Simulation summary

When tetragonal MnAuSb (P4/nmm) is calculated with GGA-PBEsol (remark: not the ground state), the density is 10.21 g/cm3, the average nearest-neighbor distance ⟨dNN⟩ is 2.662 Å, the lattice parameter along the a axis is 4.722 Å, the lattice parameter c is 5.452 Å and the average Au-site bond length (10 nearest neighbors) is 3.015 Å.
When rhombohedral GaAl3Mg2O8 (R-3m) is calculated with HSE, the volume per atom is 9.6 A^3/atom.
We ran LAK on trigonal Hg2MgSSe2 (P3m1) and found that its DOS near EF (about ±0.2 eV) is 0.303 states/eV per atom.
When L12 Co3Ti (biaxially strained by +0.75% in the (001) plane) is calculated with GGA-PBEsol, the DOS near EF (about ±0.2 eV) is 1.282 states/eV per atom, the average Fermi velocity is 2.313 10⁵ m/s, the near-EF spin polarization is -49.45 %, the maximum spin magnetic moment on a single atom is 1.027 Bohr magnetons, the E(ε) − E(0) is 0.826 meV atom⁻¹ and the average in-plane normal stress (+ tensile, − compressive) is 1.787 GPa.
In experiments on CdSe (F-43m), the Young's modulus is 53 GPa (film, on GaSb (211)B substrate, nanoindentation). In experiments on CdSe (P63mc), the shear modulus is 15.3 GPa. When zinc-blende CdSe (F-43m) is calculated with GGA-PBEsol, the Voigt–Reuss–Hill shear modulus is 15.63 GPa, the modulus of elasticity (Hill average) is 42.66 GPa, the second-order elastic constant C11 is 64.49 GPa, the second-order elastic constant C12 is 46.50 GPa, the second-order elastic constant C44 is 22.63 GPa and the frequency of the highest optical mode at Γ in the computed cell is 183.5 cm⁻¹.
When orthorhombic Hg2CdS3 (Imm2) is calculated with HSE, the calculated Eg^dir is 0.920 eV.
When tetragonal Au3Sc2Ca (P4/mmm) (using the CaY2Au3 cell parameters) is calculated with rSCAN, the DOS near EF (about ±0.2 eV) is 0.722 states/eV per atom.
When cubic Pb2Rh (Fm-3m) is calculated with WC, the DOS near EF (about ±0.2 eV) is 0.506 states/eV per atom and the average Fermi velocity is 7.368 10⁵ m/s.
We ran PET-OMAD-S (machine-learned potential) on orthorhombic Pb3ZnS2Se2 (Pmm2) and found that its min. optical phonon freq. at Γ (imag. as negative) is -109.1 cm⁻¹.
We ran HSE on trigonal W5Nb (P-3m1) and found that its E_f is -0.05 eV atom⁻¹.
We ran MACE-MPA-0 (machine-learned potential) on orthorhombic Cr4NbTaC4N2 (Imm2) and found that its volume per atom is 9.2 A^3/atom.
We ran PBEsol on HSE06 bands + SOC on InBPSb (R3m) (-1% uniaxial strain along [0001]) (remark: doubtful) and found that its μh along the stress axis at 300 K is 390.8 cm2/V·s.
When orthorhombic AgLuFr2I3Br3 (Fmm2) is calculated with B3PW91 (remark: doubtful: it includes the strain energy of another functional's geometry), the excess enthalpy over a mechanical mixture of Fm-3m Fr2LuAgBr6 and Fm-3m Fr2LuAgI6 is 4.933 meV atom⁻¹.
When Al4AsSbBi2 (P2/m) (at 2 GPa) is calculated with GGA-PBEsol, the min. optical phonon freq. at Γ (imag. as negative) is -34.61 cm⁻¹.
We ran r²SCAN on Lu2ScF9 (R-3) and found that its volume per atom is 13.2 A^3/atom.
When monoclinic CsH2N (Cm) is calculated with r2SCAN+D3(BJ) (remark: without LO-TO splitting), the highest phonon wavenumber at q = 0 (without LO–TO splitting) is 3433 cm⁻¹.